Calculated properties

Calculations on the reaction H(surface) + 1/2 I2(g) → I(surface) + 1/2 H2(g) on 4H-SiC(0001) with a full H monolayer on the surface Si atoms, after 1.0 nm⁻² of the H have been replaced by I (0.98 nm² slab cell) with rev-vdW-DF2//r²SCAN+rVV10 (remark: r2SCAN+rVV10 missed its lab check on metals; on the hexagonally stacked one of this polytype's two terraces) yield a mean reaction energy between zero coverage and this coverage of -0.82 eV. Calculations on the reaction HI(g) → I(surface) + 1/2 H2(g) on I-adsorbed Au(100) (θ = 0.7 I/nm², initially adsorbate-free surface) (1.34 nm² slab cell) with rev-vdW-DF2//r²SCAN+rVV10 (remark: r2SCAN+rVV10 missed its lab check) yield a mean reaction energy between zero coverage and this coverage of -1.26 eV.